Computed values

At the DFT-HSE06 level, an O vacancy in the interfacial region of orthorhombic Hf0.5Zr0.5O2(100) on amorphous Al2O3 (2.9 Å into the amorphous Al2O3 from interface 2, at a site bonded to 3 Al) (remark: one site in one model; the glass itself may hold the carrier; a lower structure may be missing; this method missed its lab check) shows a trap level Et(+2/0) referenced to EV of orthorhombic Hf0.5Zr0.5O2 of 4.76 eV, an E_CBM(orthorhombic Hf0.5Zr0.5O2) − ε(+2/0) of 0.81 eV, an Et − Ev (+2/0), a-Al2O3 of 4.39 eV and a trap depth below the conduction band of amorphous Al2O3, +2/0 transition of 1.05 eV.
At the DFT-HSE06 level, V_O + H near the interface of o-Hf0.5Zr0.5O2(100) on amorphous SiO2 (1.8 Å into the orthorhombic Hf0.5Zr0.5O2 from interface 1) (remark: one site in one model; a metastable level; this method missed its lab check) shows a trap level Et(+1/0) referenced to EV of orthorhombic Hf0.5Zr0.5O2 of 4.94 eV and a trap level Et(0/-1) referenced to EV of orthorhombic Hf0.5Zr0.5O2 of 4.52 eV.